| Crystal | Space group | System | Theory | Remark | Result |
|---|---|---|---|---|---|
| Sr$_2$CuSi | R3m | Ca-for-Sr substitution (site 2 of 2), 1 in 26 | GGA-PBEsol | - | electronic density of states near the Fermi level (within about 0.4 eV) 0.682 states/eV per atom |
| Ta$_3$MoAsP$_3$ | Amm2 | - | r²SCAN | - | electronic density of states near the Fermi level (within about 0.4 eV) 0.317 states/eV per atom |
| tetragonal SrNbO$_3$ | - | neutral O vacancy (6-fold site), 40-atom cell | r²SCAN | - | electronic density of states near the Fermi level (within about 0.4 eV) 0.299 states/eV per atom |
| Ti4IrCo | P4/mmm | - | GGA-PBEsol | - | electronic density of states near the Fermi level (within about 0.4 eV) 0.780 states/eV per atom; spin polarisation in the vicinity of the Fermi level -0.11 % |
| HfTa$_5$C$_6$ | C2/m | - | HSE | doubtful | electronic density of states near the Fermi level (within about 0.4 eV) 0.226 states/eV per atom |
| rock-salt InP | Fm-3m | Ag substituting for In, 1 in 16 | vdW-DF3-opt2 | - | electronic density of states near the Fermi level (within about 0.4 eV) 0.476 states/eV per atom |
| TaW$_2$Mo$_3$ | P4/mmm | Sn-for-Ta substitution, 1 in 4 | LDA (VWN) | - | electronic density of states near the Fermi level (within about 0.4 eV) 0.565 states/eV per atom |
| B11 TiAg | P4/nmm | Sn-for-Ti substitution, 1 in 16 | vdW-DF-cx | - | electronic density of states near the Fermi level (within about 0.4 eV) 0.598 states/eV per atom |
| Ir7Cu | Fm-3m | Au substituting for Cu, 1 in 4 | BLYP | - | electronic density of states near the Fermi level (within about 0.4 eV) 1.199 states/eV per atom |
| Nb3Rh | Pm-3n | Sn substituting for Nb, 1 in 24 | BEEF-vdW | - | electronic density of states near the Fermi level (within about 0.4 eV) 0.904 states/eV per atom |
| Ba$_4$ZnIn$_2$ | I4/mmm | Ga-for-In substitution, 1 in 8 | GGA-PBEsol | - | electronic density of states near the Fermi level (within about 0.4 eV) 0.910 states/eV per atom |
| Sr$_2$MgAg$_3$Bi$_4$ | C222 | - | BLYP | - | electronic density of states near the Fermi level (within about 0.4 eV) 0.156 states/eV per atom |